Computed values

formula; space group; system; functional; remark; result
beta-gallia; C2/m, No. 12; Cu dopant on a Ga site (CuGa), 4i lattice site, nearest-neighbour shell of 6 O atoms, mean separation 2.00 Å; DFT (r2SCAN); -; "shortest Cu–O separation, defect charge 0 1.94 Å; Cu off-site displacement, q = 0 0.05 Å; shortest Cu–O separation, defect charge -1 1.94 Å; Cu off-site displacement, q = -1 0.02 Å"
tetragonal PbTiO3; P4mm; Cu on Ti's site; DFT (r2SCAN); this charge state isn't settled; "shortest Cu–O separation, defect charge +1 1.93 Å; Cu off-site displacement, q = +1 0.10 Å; shortest Cu–O separation, defect charge -1 1.93 Å; Cu off-site displacement, q = -1 0.04 Å; shortest Cu–O separation, defect charge -3 2.00 Å; Cu off-site displacement, q = -3 0.28 Å"
triclinic ordered Hf0.5Zr0.5O2; P-1, No. 2; Cu dopant on a Zr site (CuZr), alloy with ordered site occupancies; DD-RSH-CAM; -; "shortest Cu–O separation, defect charge +3 1.99 Å; Cu off-site displacement, q = +3 0.31 Å; shortest Cu–O separation, defect charge +1 1.91 Å; Cu off-site displacement, q = +1 0.60 Å; shortest Cu–O separation, defect charge -2 1.91 Å; Cu off-site displacement, q = -2 0.64 Å"
trigonal LN; -; Cu dopant on a Li site (CuLi); hybrid DFT (HSE06); -; "shortest Cu–O separation, defect charge +1 2.00 Å; Cu off-site displacement, q = +1 0.11 Å; shortest Cu–O separation, defect charge 0 2.00 Å; Cu off-site displacement, q = 0 0.61 Å"